First-principles data

r2SCAN meta-GGA predicts that the Zr-Ni-Al compound ZrNiAl2 (Cmcm) has a lightness (L*) of 77, a redness (a*) of 1, a b* coordinate in CIELAB colour space of 6 and a C* value in CIELAB color space of 6.